Co4Ti3Mg in #166 was studied in DFT (r2SCAN), where its formation enthalpy equals -0.30 eV per atom. Within DFT (r2SCAN), Be2MnSi in #119 is found to have a formation enthalpy of -0.24 eV per atom. TaRhO4 in #109 was studied in DFT (r2SCAN), where its formation enthalpy equals -2.19 eV per atom. Ni10SrAs6 in #62 was studied in DFT (r2SCAN), where its formation enthalpy equals -0.43 eV per atom. Zr3MgO in #63 was studied in DFT (r2SCAN), where its formation enthalpy equals -1.13 eV per atom. Within DFT (r2SCAN), Zn4MgY3 in #123 is found to have a formation enthalpy of -0.32 eV per atom. Within DFT (r2SCAN), NiMg2Sc in #63 is found to have a formation enthalpy of -0.18 eV per atom. Ni2SrGe in #194 was studied in DFT (r2SCAN), where its formation enthalpy equals -0.42 eV per atom. 1T-TiSe2 in P-3m1 was studied in r²SCAN+rVV10, where its formation enthalpy equals -1.30 eV per atom. Within DFT (r2SCAN), Ni2CaF6 in #60 is found to have a formation enthalpy of -2.89 eV per atom. Bi2S in #164 was studied in r²SCAN+rVV10, where its formation enthalpy equals -0.21 eV per atom. Ca2BiO6As in #36 was studied in hybrid DFT (HSE06), where its formation enthalpy equals -2.16 eV per atom.